crystal & system & method & remark & result \\
\hline
clean RuAl(110) surface & surface Ru atom (bonded to 6 Al and 4 Ru, and to C of the adsorbate; 0.1 Å above the adsorbate-free surface's top heavy atom; one of 2 alike) beside intact adsorbed CF, coverage 1.00 per nm² & PBEsol ΔSCF on r²SCAN+rVV10 geometries & its lab check passed, but had no case like this; its calibration, in a metal, may not carry over; at best metastable, as a reacted form is lower & E_B(Ru 3d5/2) (E_F = 0, calibrated to one experimental line) 279.09 eV \\
Ru(0001), with a quarter layer of O in hcp hollows (2×2) & surface Ru atom (bonded to H, O and 9 Ru; 1.1 Å below the adsorbate-free surface's top heavy atom) beside the adsorbed product of the step NH3 → NH2* + H* (NH3 dissociates at a bond to H), coverage 0.99 per nm² & r²SCAN ΔSCF on r²SCAN+rVV10 geometries & the product may have lower forms & E_B(Ru 3d5/2) (E_F = 0, calibrated to one experimental line) 280.08 eV; XPS chemical shift of Ru 3d5/2 from the substrate component 0.08 eV; initial-state contribution to the Ru 3d5/2 core-level shift relative to the substrate peak 0.16 eV; final-state (screening) contribution to the Ru 3d5/2 binding energy shift from the substrate line -0.08 eV \\